Simulation summary

At the HSE06 hybrid DFT level, Au on In's site in zinc-blende InP [F-43m] (charge +1, spin 3/2, about Td symmetry, nucleus: In with 4 P at 2.56 Å, 7.22 Å from the atom with the most spin, mean of 12 alike) (remark: the ground state is unsure) shows a net spin on the atom (in its Voronoi cell) of -0.001 electrons, a net s spin on the atom (in its PAW sphere) of -0.001 electrons, a net p spin on the atom (in its PAW sphere) of -0.002 electrons and a net d spin on the atom (in its PAW sphere) of 0.001 electrons.

According to optB86b-vdW, the AbC AcB-stacked antiparallel heterobilayer of CdI2-type ZnBr2 (top) and SnS2 (bottom) (stacking written from the bottom layer up, anion sites capitalized, lattice mismatch fully accommodated by strain) (remark: not checked against measurements) has an electrostatic potential step (vacuum above minus below) of 136.4 mV, an interlayer shear mode of rigid layers of 16.3 cm-1 and an interlayer breathing mode of rigid layers of 30.5 cm-1.

At the rev-vdW-DF2 level, the reaction Cu(hfac)(vtms)* → Cu(hfac)* + vtms* on Al-terminated θ-CuAl2(001) precovered with 13.7 H per nm² (1.83 nm² cell, hfac: hexafluoroacetylacetonate, vtms: vinyltrimethylsilane, SiC5H12) (remark: this method missed its lab check on clean surfaces' barriers; the barrier may be far too high, as the path may not begin at the reactant's lowest pose; the saddle has no imaginary mode on a rigid slab; the surface itself rearranges; the layer rearranges into a higher form than its reference, and a lower one may exist; may include a further rebuilding of the surface; it binds differently on the clean surface; the clean surface's value is doubtful; further bonds break past the saddle) shows an energy of the transition state less that on the clean surface, both relative to the gas of 0.99 eV.

At the G0W0@ωB97X-D3(BJ)//ωB97X-D3(BJ) level, gaseous Ir(O2CH)2 (name: bis(formato)iridium) (remark: not checked against measurements) shows a binding energy of occupied level 13 (counted from the highest, with levels of like energy grouped) of 16.1 eV, a binding energy of occupied level 14 (counted from the highest, with levels of like energy grouped) of 16.4 eV, a binding energy of occupied level 15 (counted from the highest, with levels of like energy grouped) of 16.9 eV, a binding energy of occupied level 16 (counted from the highest, with levels of like energy grouped) of 17.6 eV, a binding energy of occupied level 17 (counted from the highest, with levels of like energy grouped) of 18.0 eV and a binding energy of occupied level 18 (counted from the highest, with levels of like energy grouped) of 21.0 eV.

According to r²SCAN+rVV10, the band of the antisymmetric B-H stretch of BH2 bonded to Si (one mode per cell) at the reacting site after the step BH3(g) → BH2* + H* (at the two atoms of one dimer (bare Si and bare Si)) on bare Si(001)-2×1 (slab model with a cell area of 2.4 nm²) (remark: not checked against measurements; the product may have lower forms) has an infrared intensity (per cell, field normal to the surface) of 0.0 km/mol.

At the ωB97M-V/SMD//B3LYP-D4 level, water attack on cluster-modeled SiCN (SiF3-NHCH3) with Si-N bond rupture in aqueous solution (associative pathway in pure water, 3 extra explicit H2O) (remark: this method missed its lab check; ωB97M-V's Si-N barriers are far below those from measured etch rates) shows a gas-phase electronic part of the Gibbs energy barrier at 25 °C of 28.2 kJ/mol, a continuum solvation part of the Gibbs energy barrier at 25 °C of 27.2 kJ/mol, a zero-point part of the Gibbs energy barrier at 25 °C of -7.9 kJ/mol, a thermal enthalpy part of the Gibbs energy barrier at 25 °C of 0.2 kJ/mol and an entropic (-TΔS) part of the Gibbs energy barrier at 25 °C of -0.7 kJ/mol.

According to rev-vdW-DF2, the band of the C-H stretch of CH bonded to two C and Ru (5 modes per cell) at the reacting site after the step RuCp2 → Ru(C5H5)* + C5H5* on bare Mo(110) (1.1 nm² cell) (remark: not checked against measurements; the product may have lower forms) has an infrared intensity (per cell, field normal to the surface) of 1.9 km/mol.

At the HSE06 hybrid DFT level, the Hf-O pair (Hf_Zr–O_i) in monoclinic zirconia (charge -1, spin 1/2, about C1 symmetry, nucleus: Zr with 8 O at 2.07 to 2.33 Å, 2.11 Å from the atom with the most spin) (remark: this charge is never the stable one; the isotropic part is numerically unsure by about 3 MHz; the isotropic part lacks core polarization) shows a principal ⁹¹Zr hyperfine value (smallest in size) of 14.7 MHz, a principal ⁹¹Zr hyperfine value (middle in size) of 15.4 MHz and a principal ⁹¹Zr hyperfine value (largest in size) of 16.2 MHz.

According to binary-encounter-Bethe (BEB) theory on G0W0 levels//ωB97X-D3(BJ), gaseous TiCpH2 (name: (cyclopentadienyl)dihydridotitanium) (remark: not checked against measurements) has a total electron-impact ionization cross section at 8 eV of 0.0110 Å², a total electron-impact ionization cross section at 10 eV of 0.283 Å², a total electron-impact ionization cross section at 12 eV of 1.52 Å², a total electron-impact ionization cross section at 15 eV of 3.55 Å², a total electron-impact ionization cross section at 20 eV of 7.18 Å² and a total electron-impact ionization cross section at 30 eV of 12.2 Å².

According to r²SCAN with semicore states, a Zn atom (bonded to 5 O at 1.97 to 2.14 Å) in amorphous indium zinc oxide with an atomic In:Zn ratio of 2:1 (quenched sample no. 3, free of defects) (remark: such values missed their lab check; a learned potential made the glass) has a quadrupole coupling C_Q of ⁶⁷Zn of 11.1 MHz.

According to r²SCAN+rVV10, a single O adatom on clean InAs(110) (remark: the saddle lies beneath the surface; may depend on the cell and k-mesh) has a distance to the nearest In atom (at the easiest hop's saddle) of 2.12 Å, a height above the clean surface's outermost atom (at the easiest hop's saddle) of -2.13 Å, a Bader charge (at the easiest hop's saddle) of -1.18 e and a magnitude of its Hirshfeld spin moment (at the easiest hop's saddle) of 0.09 μB.

According to r²SCAN+rVV10 on rev-vdW-DF2 geometries, an ordered monolayer of the carboxylic acid C8H8O2 (R-COOH → RCOO* + H*, R = benzyl, H* on a surface anion) on bare anatase TiO2(101) (2.58 molecules per nm², 1 per cell) (remark: not checked against measurements) has a reaction energy per molecule (from the uncoated surface and the gas, negative if favourable) of -1.99 eV.

According to PBE0-D3(BJ)/SMD//B3LYP-D4, the aqueous cleavage of the Zn-Te bond of Zn(OH)(H2O)2-TeH (a cluster model of ZnTe) by water (3 further explicit waters, in pure water, hydrolysis) (remark: this method missed its lab check; the vibrations don't confirm a saddle; the metal has fewer neighbors than in many solids, so may react far more easily than its film; the metal may hold too few waters; ωB97M-V's barriers on metals are below measured ones) has a Gibbs energy barrier at 25 °C (largest rise from the reactants or any minimum reached first) of 51.1 kJ/mol and a log10 of the Eyring rate per bond in s⁻¹ (25 °C, in pure water) of 3.8.

At the transition-state theory on r²SCAN+rVV10 with PBEsol's prefactor level, a Zr monomer on Pd(100) (remark: this method missed its lab check on barriers; the slab's magnetism may be an artefact; the prefactor is assumed, and may be tenfold off) shows a rate per path of exchange with a surface atom (25 °C) of 1500 s⁻¹, a rate per path of exchange with a surface atom (100 °C) of 110000 s⁻¹, a rate per path of exchange with a surface atom (250 °C) of 1.5e+07 s⁻¹ and a rate per path of exchange with a surface atom (400 °C) of 2.3e+08 s⁻¹.

According to transition-state theory on RPBE//r²SCAN+rVV10, the reaction O-H* + O-Mg(OH)* → (O)2Mg* + H2O (condensation; following O-H* + MgCp2 → O-Mg(C5H5)* + CpH and then O-Mg(C5H5)* + H2O → O-Mg(OH)* + CpH; the grafted Mg is bonded to two O and one OH of the surface) on hydroxylated monoclinic HfO2(-111), with 2.3 terminal OH and 2.3 bridging OH per nm² (1.31 nm² cell) (remark: not checked against measurements; the products lie above the transition state) has a log10 of the rate constant of crossing the barrier in s⁻¹ (100 °C) of 1.0, a log10 of the rate constant of crossing the barrier in s⁻¹ (200 °C) of 3.6, a log10 of the rate constant of crossing the barrier in s⁻¹ (300 °C) of 5.4 and a log10 of the rate constant of crossing the barrier in s⁻¹ (400 °C) of 6.6.

At the harmonic transition-state theory on rev-vdW-DF2 level, the reaction HCOOH* → HCO* + OH* on Ru(0001) precovered with 1.9 chd per nm² (1.59 nm² cell, chd: 1,3-cyclohexadiene) (remark: this method missed its lab check on clean surfaces' barriers) shows a log10 of the forward rate constant in s⁻¹ (200 °C) of 10.0, a log10 of the forward rate constant in s⁻¹ (300 °C) of 10.4 and a log10 of the forward rate constant in s⁻¹ (400 °C) of 10.7.